Calculated properties

Task: estimate the hybrid DFT (HSE06) result for the (001) facet of Hf2NiC (Cmcm, orthorhombic) (thickness t = 6.7 Å).
Answer: vacuum work function 3.34 eV

Task: estimate the DFT (r2SCAN) result for the (100) facet of D1a TiCu4 (thickness t = 8.7 Å).
Answer: vacuum work function 4.56 eV

Q: What does hybrid DFT (HSE06) give for the (110) facet of AgCu4 (P4/nmm, tetragonal) (thickness t = 7.6 Å)?
A: The vacuum work function is 4.35 eV.

Q: What does HISS give for the (100) facet of EuPdGe3 (I4mm, tetragonal) (thickness t = 4.4 Å)?
A: The vacuum work function is 4.44 eV.

Task: estimate the GAM result for a (110) film of Ti2TaIr (about 9 Å thick).
Answer: vacuum work function 4.13 eV

Q: What does N12 give for the (100) facet of Rh3NiB2 (C2/m, monoclinic) (thickness t = 10.9 Å)?
A: The vacuum work function is 4.49 eV.

Task: estimate the DFT (LDA) result for the (10-10) surface of Y3PdZn3Si2 (P-62m) (11.7 Å film).
Answer: vacuum work function 3.25 eV

Task: estimate the hybrid DFT (HSE06) result for the (110) facet of Hf5Mn4Ru (P4/mmm, tetragonal) (thickness t = 4.4 Å).
Answer: vacuum work function 4.13 eV

Q: What does DFT (r2SCAN) give for the (110) facet of NbVFe2 (P4/mmm, tetragonal) (thickness t = 3.9 Å) (remark: doubtful)?
A: The vacuum work function is 4.21 eV.

Task: estimate the v2-sregTM result for the (10-10) surface of Sc3Sb2S (P-3m1) (13.6 Å film).
Answer: vacuum work function 3.65 eV

Task: estimate the r2SCAN+rVV10 result for the (100) surface of HfNiSi3 (Cmmm) (7.7 Å film).
Answer: vacuum work function 4.63 eV

Task: estimate the DFT (PBEsol) result for the (101) facet of CaLaCo4P4 (P4/mmm, tetragonal) (thickness t = 7.1 Å).
Answer: vacuum work function 4.41 eV

Q: What does DFT (LDA) give for a film with its surfaces parallel to the (001) planes of FeF2 (around 10 angstroms thick, outermost fluorine swapped out for hydrogen) (remark: doubtful)?
A: The vacuum work function is 4.54 eV.

Task: estimate the hybrid DFT (HSE06) result for the (110) surface of La4AgIn (P4/mmm) (8.3 Å film).
Answer: vacuum work function 3.02 eV

Task: estimate the DFT (r2SCAN) result for the (100) facet of InAl8 (I4/mmm, tetragonal) (thickness t = 17.6 Å).
Answer: vacuum work function 4.12 eV

Task: estimate the DFT (PBEsol) result for the (11-20) facet of TiCo2Al2 (R3m, rhombohedral) (thickness t = 6.9 Å).
Answer: vacuum work function 3.87 eV

Q: What does HISS give for the (100) facet of BaAg4Sb2 (P42/mnm, tetragonal) (thickness t = 4.2 Å)?
A: The vacuum work function is 4.06 eV.

Q: What does hybrid DFT (HSE06) give for the (010) facet of Bi3TeSe3 (P21/m, monoclinic) (thickness t = 4.0 Å)?
A: The vacuum work function is 4.56 eV.

Q: What does DFT (PBEsol) give for the (100) surface of CoNi3Al3 (Imm2) (6.6 Å film)?
A: The vacuum work function is 4.46 eV.

Q: What does HSE12s+SOC give for the (001) surface of La2PtPd2 (Immm) (4.0 Å film)?
A: The vacuum work function is 2.49 eV.

Task: estimate the DFT (PBEsol) result for the (010) surface of BaRh2In5 (Immm) (15.6 Å film).
Answer: vacuum work function 3.66 eV

Task: estimate the hybrid DFT (HSE06) result for the (100) facet of LaCuAuGe2 (I-4m2, tetragonal) (thickness t = 8.5 Å).
Answer: vacuum work function 3.95 eV

Q: What does BEEF-vdW give for the (110) facet of PdAuIn2 (P4/mmm, tetragonal) (thickness t = 4.7 Å) (remark: doubtful: the k-mesh, or the interpolation on it, may be too coarse)?
A: The vacuum work function is 4.59 eV.

Q: What does DFT (r2SCAN) give for the (110) surface of MgLa2 (P4/mmm) (5.3 Å film)?
A: The vacuum work function is 3.07 eV.

Task: estimate the hybrid DFT (HSE06) result for a film with its surfaces parallel to the (100) planes of CaNiPN (film thickness ~7 Å, plane indexed on the ordered lattice, Cd replacing the outermost Ca atoms).
Answer: vacuum work function 4.32 eV

Q: What does DFT (r2SCAN) give for the (001) facet of MoRh2 (Pnma, orthorhombic) (thickness t = 8.2 Å)?
A: The vacuum work function is 4.21 eV.

Task: estimate the vdW-DF2 result for the (010) surface of ZrPdSn (Pnma) (9.0 Å film).
Answer: vacuum work function 4.64 eV

Task: estimate the DFT (r2SCAN) result for the (11-20) facet of CaCu3 (R-3m, rhombohedral) (thickness t = 4.1 Å).
Answer: vacuum work function 3.95 eV

Q: What does optB88-vdW give for the (110) surface of Cs2AgIrCl6 (Fm-3m) (10.7 Å film)?
A: The vacuum work function is 5.45 eV.

Task: estimate the DFT (PBEsol) result for the (0001) surface of Ba3IrC3N3 (P63/m) (8.6 Å film).
Answer: vacuum work function 2.09 eV

Q: What does optB86b-vdW give for the (001) facet of HfB (Cmcm, orthorhombic) (thickness t = 11.2 Å)?
A: The vacuum work function is 3.49 eV.

Q: What does DFT (PBEsol) give for the (110) facet of Zr2Cu (I4/mmm, tetragonal) (thickness t = 4.5 Å)?
A: The vacuum work function is 3.97 eV.